Formula; Symmetry; Case; Method; Remark; Result
gas-phase reaction Si(GeH3)F3 → SiF3 + GeH3; -; -; a collision-limit estimate on PBE0-D3(BJ); not checked against measurements; "log10 k∞ (s⁻¹), upper bound, 200 °C -17.2; log10 k∞ (s⁻¹), upper bound, 300 °C -11.0; log10 k∞ (s⁻¹), upper bound, 400 °C -6.7"
TaSi2; P6_222, no. 180; cobalt diffusing interstitially; r²SCAN; not checked against measurements; "energy barrier for migration parallel to [100] 2.73 eV; activation energy for migration in three dimensions 2.86 eV; solution energy at the highest saddle point, relative to bulk Co 4.03 eV"
Hf in place of one Si atom in the top plane of the Si-terminated MnP-type RhSi(011) surface; -; axes b < a < c; RPBE on rescaled rev-vdW-DF2 geometries; the same calculation in rev-vdW-DF2 missed its lab check on pure metals; substitutional energy of Hf at the Si site (μ_Hf and μ_Si from the pure solids) 0.50 eV
amorphous Si3N4 surface with 4.3 NH2 nm⁻² and 4.3 NH nm⁻²; -; "reaction [C2H3O2]* + Ru(dmbd)(CO)3 → [C2H3O2]Ru(dmbd)(CO)2* + CO (Ru(dmbd)(CO)3 = tricarbonyl(2,3-dimethylbutadiene)ruthenium) at a full inhibitor layer of acetic acid (bound by AcOH + NH2* → C2H3O2* + NH3; 4.3 per nm²), 1.16 nm² cell"; optB88-vdW//r2SCAN+rVV10; "not checked against measurements; a spectator ligand has slipped on or left its metal; its edge-sharing tetrahedra may be unusually reactive; one patch of a glass that a learned potential made; the slab has a lower form"; energy of the separated products relative to the separated reactants 1.04 eV
reaction Ir(acac)(CO)2* + H* → Ir(CO)2* + Hacac* on Si-terminated IrSi(011) (axes b < a < c); -; Hacac: acetylacetone (enol), acac: acetylacetonate; harmonic transition-state theory on rev-vdW-DF2; "this method missed its lab check on barriers; only an estimate, as no saddle converged"; "200 °C forward rate constant per site at unit coverages, log10(k/s⁻¹) 0.8; 300 °C forward rate constant per site at unit coverages, log10(k/s⁻¹) 3.1; 400 °C forward rate constant per site at unit coverages, log10(k/s⁻¹) 4.7; log10 of the reverse reaction rate per site in s⁻¹ at unit coverages and 300 °C -3.4"
Si-terminated CoSi2(111) with one Co atom 3.8 Å below the surface replaced by Ir; -; -; rev-vdW-DF2; -; "height of Ir relative to the top atomic plane of the clean surface -3.73 angstrom; off-site displacement of Ir 0.05 angstrom; d_min(Ir–Si) 2.44 angstrom; Bader charge on Ir -2.15 e; Δr_max (host atoms) 0.21 angstrom"
the reaction CH3CH2CHC* → CH2CH2CHC* + H* on Ir(211); -; -; harmonic transition-state theory on rev-vdW-DF2; this method missed its lab check on barriers; "lg(k_fwd/s⁻¹) at 200 °C 9.2; lg(k_fwd/s⁻¹) at 300 °C 9.7; lg(k_fwd/s⁻¹) at 400 °C 10.1; log10 of the reverse reaction rate per site in s⁻¹ at unit coverages and 300 °C 6.1"
alpha-quartz SiO2; P3_221, no. 154; point defect Au(Si), charge -2, spin 1/2, about C1 symmetry, nucleus: Si with 4 O at 1.56 to 1.65 Å, 3.35 Å from the atom with the most spin; PBEsol on HSE06 geometries; the isotropic part lacks core polarization; "isotropic HFCC of ²⁹Si -8.50 MHz; b(²⁹Si) (A∥ = a + 2b) -2.14 MHz"